Q: What does r2SCAN+U give for LuCrF5 (P4/m)?
A: The net magnetization is 0.0 Bohr magnetons per atom.

Task: estimate the r2SCAN+rVV10 result for Th2AcPS4 (P2_12_12_1).
Answer: mass density 7.25 g/cm^3, energy above the convex hull of competing phases 40 meV per atom and cohesive energy per atom 6.29 eV per atom

Task: estimate the PBE result for TiTa3O6 (R-3).
Answer: formation enthalpy -2.5 eV per atom

Task: estimate the r2SCAN result for GaAuLa (Pnma).
Answer: formation enthalpy -0.9 eV per atom

Q: What does r2SCAN give for RbCuF3 (Pm-3m)?
A: The mass density is 5.06 g/cm^3, the energy above the convex hull of competing phases is 36 meV per atom, the cohesive energy per atom is 3.80 eV per atom and the D(EF) is 0.20 per eV per atom.

Task: estimate the r2SCAN+rVV10 result for SrBa2BN3 (P4mm).
Answer: mass density 4.98 g/cm^3, energy above the convex hull of competing phases 33 meV per atom and cohesive energy per atom 4.93 eV per atom

Task: estimate the r2SCAN result for K2Na2ZnAs2 (R-3m).
Answer: formation enthalpy -0.5 eV per atom

Q: What does r2SCAN+U give for KFeSiO4 (I-4)?
A: The net magnetization is 0.0 Bohr magnetons per atom.

Q: What does r2SCAN give for TiNiLi2O4 (I-4m2)?
A: The mass density is 4.44 g/cm^3, the energy above the convex hull of competing phases is 35 meV per atom and the cohesive energy per atom is 5.39 eV per atom.

Q: What does r2SCAN give for KReO4 (I41/amd)?
A: The net magnetization is 0.0 Bohr magnetons per atom.

Task: estimate the r2SCAN result for TaTiAlO6 (P2).
Answer: B0 228 GPa

Task: estimate the r2SCAN result for GdLa3O6 (P-3m1).
Answer: theoretical smallest direct gap 4.12 eV

Task: estimate the PBE result for PdI5Cl (Ima2).
Answer: atomic volume 127 Å³ per atom

Task: estimate the r2SCAN result for PtNi2Mg4O8 (I4/mmm).
Answer: mass density 5.97 g/cm^3, energy above the convex hull of competing phases 11 meV per atom and cohesive energy per atom 5.01 eV per atom

Task: estimate the r2SCAN result for Li2PtH4 (I4/mmm).
Answer: theoretical Eg 1.2 eV

Task: estimate the PBE result for PdBa2Te2 (Ibam).
Answer: formation enthalpy -1.4 eV per atom